DFT results

Q: What does r²SCAN give for a Si dangling bond (backed by two Si and one Ge, a model of the Pb1 centre) near the interface of SiO₂ on strained Si₀.₇₅Ge₀.₂₅(001), lattice-matched in-plane to Si (1.0 Å into the Si0.75Ge0.25 from interface 1, total charge +1, reaction: Si-H + H on an anion → bare Si + H2) (remark: one path at one site in one model; the H2 is bound to the site; the same calculation in HSE06 missed its lab check)?
A: The reverse energy barrier is 0.10 eV.

Q: What does rev-vdW-DF2//r2SCAN+rVV10 give for the etch step (*Ge)(*GeH)(*Si)SiF + HF(g) + H2O(g) → (*GeH)(*Si)SiF2 + *GeH + H2O(g) (HF breaking the Si-Ge back bond, with H2O as the proton's relay) on (100) surface of Si₀.₅Ge₀.₅ in the 2×1 reconstruction with one H at each end of every dimer (Si site with initial bond lengths Si–F 1.61 Å, Si–Si 2.36 Å, Si–Ge 2.39 and 2.46 Å, cleavage of the 2.39 Å bond, 1.22 nm² surface cell) (remark: r2SCAN+rVV10 missed its lab check on barriers; a higher saddle may lie on the way; one random arrangement of the alloy; the saddle covers only a later part of the step; the saddle covers only part of the step)?
A: The activation energy of the reverse reaction starting from the adsorbed products is 1.07 eV.

Task: estimate the r²SCAN result for a carbon dangling bond back-bonded to three silicon atoms near the interface of Al₂O₃ with the (0001) face of 4H-SiC (1.0 Å into the 4H-SiC from interface 2, the C face, (000-1), of 4H-SiC against Al2O3, total charge 0, reaction: C-H → bare C + H in a nearby bond) (remark: one path at one site in one model; the products have a lower arrangement; the same calculation in HSE06 missed its lab check).
Answer: reverse energy barrier 1.37 eV and reaction energy 1.65 eV

Q: What does rev-vdW-DF2//r2SCAN+rVV10 give for the etch step (*O)SiF3 + HF(g) → *OH + SiF4(g) (HF breaking the last Si-O back bond; once the site has reacted with 2 HF; the site also has a dative bond to *NH2) on a-Si₂N₂O with coverages of 1.7 nm⁻² for NH₂, 3.4 nm⁻² for OH and 3.4 nm⁻² for NH (at the Si that starts bonded to F at 1.64, F at 1.64, F at 1.67, N at 1.75 and O at 1.77 Å, whose 1.77 Å bond breaks, 1.18 nm² cell) (remark: r2SCAN+rVV10 missed its lab check on barriers; a higher saddle may lie on the way; its edge-sharing tetrahedra may be unusually reactive; one patch of a glass that a learned potential made; one site of one small amorphous model; other bonds change too; the reference surface relaxed to a lower form; the saddle covers only a later part of the step; the saddle covers only part of the step; the surface is metastable, as it has a lower form)?
A: The activation energy of the reverse reaction starting from the adsorbed products is 1.60 eV.

Q: What does rev-vdW-DF2//r2SCAN+rVV10 give for the etch step *TiF + *F → TiF2(g) (the Ti is an adatom, and takes F from the terrace) on Ti(0001) with its terrace covered by 7.6 F per nm² (in-plane supercell area: 1.19 nm2) (remark: not checked against measurements; its electronic state is in doubt; r2SCAN+rVV10's magnetism here may be an artefact)?
A: The activation energy of the reverse reaction, measured from the adsorbed products is 0.22 eV.

Q: What does rev-vdW-DF2//r2SCAN+rVV10 give for the etch step (*Ge)2(*SiH)SiH + H2O2(g) → (*Ge)2SiH(OH) + *SiH(OH) (H2O2 breaking the Si-Si dimer bond; Ge in place of two of the site's Si neighbours) on Si(100)-(2×1), with one H on each dimer atom (1.18 nm² cell) (remark: r2SCAN+rVV10 missed its lab check on barriers; a higher saddle may lie on the way; a lower path may exist; its electronic state is in doubt; other bonds change too; the etchant has already bound at the start; the saddle covers only part of the step; the saddle may be that of another motion)?
A: The reverse activation barrier, Ea,rev is 5.24 eV.

Task: estimate the HISS result for an O vacancy near the interface of amorphous ZrO2 on amorphous Al2O3 (1.8 Å into the amorphous ZrO2 from interface 1, total charge +1, reaction: H in the O vacancy → the vacancy + H on a nearby anion) (remark: one path at one site in one model; an end point may not be fully relaxed; the products have a lower arrangement; not checked against measurements).
Answer: reverse energy barrier 0.24 eV

Task: estimate the rev-vdW-DF2//r2SCAN+rVV10 result for the etch step *OH + *OH → *O + H2O(g) (H2O forming from OH and a neighbouring OH; once the site has reacted with 2 HBr) on bare α-Al2O3(0001) (1.37 nm² cell) (remark: not checked against measurements; the initial surface may have a lower form; the product is barely a minimum).
Answer: activation energy of the reverse reaction starting from the adsorbed products 0.04 eV

Q: What does RPBE//r2SCAN+rVV10 give for the reaction WCl5 → WCl4* + Cl* (dissociative adsorption) on Ru(0001) clean surface (1.01 nm² simulation cell) (remark: r2SCAN+rVV10 missed its lab check on barriers; other bonds change too)?
A: The barrier for the reverse reaction is 0.74 eV.

Task: estimate the HSE result for regular aluminum-oxygen bond near the interface of amorphous Al₂O₃ on amorphous SiO₂ (0.6 Å into the amorphous Al2O3 from interface 1, total charge 0, reaction: Al-O + H2O → Al-OH + H-O) (remark: one path at one site in one model; the bonds that change differ from those named; an end point may not be fully relaxed; more than one step, with one saddle converged; the path dips below its end; not checked against measurements).
Answer: reverse energy barrier 0.30 eV

Q: What does r²SCAN give for a Si dangling bond (backed by three Si, a centre of the Pb family) near the interface of Si(001)/SiO₂ interface, model 2 (1.2 Å into the Si from interface 2, total charge 0, reaction: Si-H + HF → Si-F + H2) (remark: one path at one site in one model; the products have a lower arrangement; not checked against measurements)?
A: The reverse energy barrier is 1.86 eV and the reaction energy is -0.29 eV.

Q: What does r2SCAN+rVV10 give for an O vacancy near the interface of amorphous HfO2 on amorphous In2O3 (0.3 Å into the amorphous In2O3 from interface 2, total charge 0, reaction: the O vacancy + H2 → 2 H on its cations) (remark: one path at one site in one model; an end point may not be fully relaxed; not checked against measurements)?
A: The reverse energy barrier is 0.76 eV.

Q: What does HISS give for a regular O atom near the interface of amorphous Al2O3 on amorphous InGaZn4O7 (1.3 Å into the amorphous Al2O3 from interface 2, total charge +1, reaction: O-H → H on another O, sought towards the channel's middle) (remark: one path at one site in one model; the products have a lower arrangement; not checked against measurements)?
A: The reverse energy barrier is 0.39 eV.

Q: What does r²SCAN give for near-interfacial V_O in an amorphous Al₂O₃/InGa₃Zn₂O₈ bilayer, both layers amorphous (0.3 Å into the amorphous InGa3Zn2O8 from interface 1, total charge 0, reaction: the O vacancy + H2 → 2 H on its cations) (remark: one path at one site in one model; the products have a lower arrangement; not checked against measurements)?
A: The reverse energy barrier is 0.75 eV and the reaction energy is 0.65 eV.

Q: What does HSE give for regular O site near the interface between amorphous InGa₃Zn₂O₈ and amorphous HfO₂ on top of it (5.8 Å into the amorphous HfO2 from interface 1, total charge +1, reaction: O-H → H on another O, sought towards the channel's middle) (remark: one path at one site in one model; an end point may not be fully relaxed; not checked against measurements)?
A: The reverse energy barrier is 0.32 eV.

Q: What does rev-vdW-DF2//r2SCAN+rVV10 give for the etch step *In + *OH + HCl(g) → *In-Cl + H2O(g) (HCl turning OH into H2O, with its Cl going to In; once the site has reacted with 1 HCl) on amorphous InGaZnO₄ at zero adsorbate coverage (in-plane supercell area: 1.16 nm2) (remark: not checked against measurements; one patch of a glass that a learned potential made; other bonds change too; the reference surface relaxed to a lower form)?
A: The activation energy of the reverse reaction, measured from the adsorbed products is 1.10 eV and the effective barrier including desorption, defined as the largest rise from any state to a later state is 1.14 eV.

Q: What does HISS give for an O vacancy in the near-interface region of SiO₂ on polar-face GaN (0.7 Å into the amorphous SiO2 from interface 1, the Ga face, (0001), of GaN against SiO2, total charge +2, reaction: H in the O vacancy + H on a nearby anion → the vacancy + H2) (remark: one path at one site in one model; not checked against measurements)?
A: The reverse energy barrier is 1.08 eV.

Q: What does r2SCAN+rVV10 give for the reaction SiH3CH3(g) → SiH2CH3* + H* (dissociative adsorption; SiH2CH3 goes to the Ga atom and H to the Ge atom) at the two atoms of one dimer (bare Ge and bare Ga) on 2×1 reconstruction of the clean Ge(001) surface (2.56 nm² simulation cell) (remark: this method missed its lab check on barriers; one fragment hasn't reached its own site; other bonds change too)?
A: The barrier for the reverse reaction is 0.30 eV.

Task: estimate the RPBE//r2SCAN+rVV10 result for the etch step *InF4 + *O + HF(g) + HF(g) → *InF4-F + *O-H + HF(g) (HF splitting its H-F bond over InF4 and O, with a second HF as the proton's relay) on F-terminated bixbyite In₂O₃(111) (10.1 F nm⁻²) (in-plane supercell area: 1.78 nm2) (remark: not checked against measurements; a barrierless path may exist; a higher saddle may lie on the way; the saddle covers only a later part of the step; the saddle covers only part of the step; the saddle may be that of another motion; the surface has many forms, and lower ones may exist).
Answer: activation energy of the reverse reaction, measured from the adsorbed products 0.53 eV

Task: estimate the r²SCAN result for a Si dangling bond (backed by three O) near the interface of SiO2 on the polar faces of 4H-SiC (4.6 Å into the amorphous SiO2 from interface 1, the Si face, (0001), of 4H-SiC against SiO2, total charge 0, reaction: Si-Cl + H2O → Si-OH + HCl) (remark: one path at one site in one model; an end point may not be fully relaxed; a higher saddle may be missing; the path dips below its end; the products have a lower arrangement; not checked against measurements).
Answer: reverse energy barrier 1.25 eV

Q: What does r²SCAN give for regular O site near the interface between amorphous InGaZnO₄ and amorphous HfO₂ on top of it (4.1 Å into the amorphous InGaZnO4 from interface 2, total charge +1, reaction: O-H → H on another O, sought towards the channel's middle) (remark: one path at one site in one model; the end is hardly a minimum; the products have a lower arrangement; not checked against measurements)?
A: The reverse energy barrier is 0.00 eV and the reaction energy is 0.72 eV.

Task: estimate the HISS result for an ordinary Si-O bond in the near-interface region of a-SiO₂ on a-InGaZnO₄, model 2 (2.1 Å into the amorphous SiO2 from interface 1, total charge 0, reaction: Si-O + a free H atom → Si• + H-O) (remark: one path at one site in one model; an end point may not be fully relaxed; a higher saddle may be missing; more than one step, with one saddle converged; the path dips below its end; not checked against measurements).
Answer: reverse energy barrier 0.56 eV

Task: estimate the HSE result for a Si dangling bond (backed by two N and one O) near the interface of Si2N2O on Si(001) (3.4 Å into the amorphous Si2N2O from interface 2, total charge 0, reaction: Si-F + H2O → Si-OH + HF) (remark: one path at one site in one model; the end differs between HSE06 and r2SCAN; not checked against measurements).
Answer: reverse energy barrier 1.34 eV and reaction energy 0.19 eV

Task: estimate the r2SCAN+rVV10 result for an N dangling bond (backed by two Si) near the interface of Si3N4 on the polar faces of Al0.25Ga0.75N (1.8 Å into the amorphous Si3N4 from interface 2, the N face, (000-1), of Al0.25Ga0.75N against Si3N4, total charge 0, reaction: among the atoms of N• + H2, a step that breaks N-H and N-H and forms N-Si, N-H and Si-H) (remark: one path at one site in one model; a more direct path may be much lower; the products have a lower arrangement; not checked against measurements).
Answer: reverse energy barrier 0.31 eV